Calculated properties

Compound	Space group	System	Theory	Remark	ΔE_f [eV]
NiAuSn4	P4/mmm	neutral Sn-on-Au antisite (SnAu), 24-site supercell, all Δμ = 0 relative to the elemental phases	vdW-DF-C09	doubtful: it includes the strain energy of another functional's geometry	0.98